| Compound | Symmetry | System | Method | Remark | Result |
|---|---|---|---|---|---|
| a-ZrO2-coated a-Al2O3 | - | O atom (bonded to 3 Zr at 2.07 to 2.23 Å; 3.2 Å from the defect's centre; 5.9 Å into the amorphous ZrO2 from the other interface) at an O vacancy (charge 0; 5.7 Å into the amorphous ZrO2 from the interface) in a stack | HSE06 ΔSCF | atoms' shifts narrowly missed their lab check; one small model of the interface; includes a wider rearrangement of the stack | core-level shift (CLS) of O 1s from its mean binding energy inside the pristine (defect-free) amorphous ZrO2 -0.07 eV |
| amorphous Nb2O5 | - | one H2O molecule, at one cell's bottleneck, centred 1.93 Å from the nearest atom of the undisturbed glass, closest contact H to O 1.69 Å, at the transition state | r2SCAN+rVV10 | a learned potential made the glass; for the intact gas, which may also react with the glass | 7th highest harmonic vibrational wavenumber of the guest in the rigid glass 380 cm^-1; 8th highest harmonic vibrational wavenumber of the guest in the rigid glass 200 cm^-1 |
| cation-deficient wurtzite Zn0.67Mg0.33O with 6.25% of cation sites vacant to compensate Sc on 12.5% of cation sites | - | zero pressure, one Zn23Mg16Sc6O48 SQS | GGA-PBEsol | not checked against measurements; functionals disagree widely | k_t² 33.4 % |
| transition state of the gas-phase ligand exchange MoO2(acac)2 + BH3 → MoH(O)2(acac) + BH2OC(CH3)(CHC(CH3)(O)) | - | singlet path, step 1 of 2; acac: acetylacetonate | ωB97X-V | - | B-O bond distance (bond that forms during the reaction) 1.58 Å; boron-oxygen bond order from Mayer analysis for the bond that the reaction forms 0.52 |
| diffusion of the interstitial C in bulk tetragonal MoSi2 | - | - | r²SCAN | this method missed its lab check | energy barrier for migration 0.52 eV |
| SiO2 on Si0.5Ge0.5(001) strained to Si | - | Si dangling bond (backed by two Si and one Ge, a model of the Pb1 centre) near the interface, 1.0 Å into the Si0.5Ge0.5 from interface 1, total charge 0, reaction: Si• + HCl → Si-Cl + H | HISS + transition-state theory with a kT/h prefactor | one path at one site in one model; a route with other bond changes is lower; not checked against measurements | log10 k_f (k_f in s⁻¹, ZPE-corrected) at 125 °C -6.9; log10 k_f (k_f in s⁻¹, ZPE-corrected) at 400 °C 1.4; log10 of the ZPE-corrected reverse rate constant in s⁻¹ at 125 °C 6.4; log10 of the ZPE-corrected reverse rate constant in s⁻¹ at 400 °C 9.3 |
| HfF4(-111) surface | - | reaction Hf(Me2amd)2* + 2 F* → Hf vacancy + HfF2(Me2amd)2(g) (Me2amd = N,N'-dimethylacetamidinate) at a top Hf atom (originally bonded to 6 F), 1.78 nm² supercell | RPBE//r2SCAN+rVV10 | not checked against measurements | energy change on desorption of the etch product 0.83 eV |
| hydroxylated anatase-phase TiO2 (001), terminal OH site density 4.7 per nm² | - | reaction O-H* + Ti(C5Me5)(OMe)3 → O-Ti(OMe)3* + C5Me5H (first ligand exchange), 1.28 nm² supercell | r2SCAN+rVV10 | - | length of the newly formed Ti-O bond in the product 1.87 Å |
| amorphous form of Ga2O3 | - | O atom (neighbours Ga at 1.81 Å (which has 4 O), Ga at 1.82 Å (5 O), Ga at 2.09 Å (6 O)), pristine, quenched model 8, 1 eV broadening, energies calibrated against the measured ZnO peak | r2SCAN with half a core hole | not checked against measurements; a learned potential made the glass | absolute height of the 1st of 3 peaks in the oxygen K-edge absorption spectrum 1.24 Mb; σ_abs at O K-edge peak 2 of 3 0.83 Mb; O K-edge XANES intensity at the top of peak 3 of 3 (as a cross section) 0.77 Mb |
| AlSb | F-43m | Na on Al's site, charge -2, no free-carrier scattering, 1e20 defects/cm³ | r2SCAN + T-matrix and Boltzmann transport | this method missed its lab check on dopants that give free carriers | mode-averaged phonon scattering rate at 0.5 THz due solely to defect-induced mass disorder 7.3e-05 ns⁻¹; mode-averaged phonon scattering rate at 1 THz due solely to defect-induced mass disorder 0.0014 ns⁻¹; mode-averaged phonon scattering rate at 1.5 THz due solely to defect-induced mass disorder 0.014 ns⁻¹; mode-averaged phonon scattering rate at 2 THz due solely to defect-induced mass disorder 0.078 ns⁻¹; mode-averaged phonon scattering rate at 3 THz due solely to defect-induced mass disorder 0.099 ns⁻¹ |
| wet-etch step in which HF in water breaks the Si-O bond of the SiO2 cluster model SiF3-OSi(OH)3 | - | 2 additional explicit water molecules, 1 M etchant, associative mechanism | LC-ωPBE-D3(BJ)/SMD//B3LYP-D4 | this method missed its lab check | ΔG_RC relative to isolated reactants (T = 25 °C) 21.8 kJ/mol; Gibbs free energy difference ΔG at 25 °C of transition state 1 (Si-F formation accompanied by H transfer) with respect to the sum of the isolated reactants 36.0 kJ/mol; relative free energy ΔG of the adduct IM1 at 25 °C (separated reactants taken as zero) 4.3 kJ/mol; Gibbs free energy of TS2 (Si–O bond formation with H transfer) relative to the separated reactants at 25 °C 43.9 kJ/mol; second-intermediate free energy referenced to the free reactants (adduct, 25 °C) 11.7 kJ/mol; Gibbs free energy change from the isolated reactants to the third transition state (coupled Si-O cleavage and H transfer) at 25 °C 29.1 kJ/mol |
| monoclinic HfO2 with a fluorinated (001) face carrying bridging fluorine at an areal density of 7.6 nm⁻² | - | C atom (bonded to 3 H and C) of intact adsorbed EtSH, at a coverage of 0.95/nm² | HSE06 ΔSCF on r2SCAN+rVV10 geometries | not checked against measurements; one of several forms of this termination; the surface is metastable, as it has a lower form | C 1s binding energy shift relative to C bonded to 3 H and C in gas-phase ethanethiol -0.15 eV |